[HSE06+D3] SiGeCl₄ (Pmn2₁), +1% biaxial strain in the (100) plane: volume = 31 Å³/atom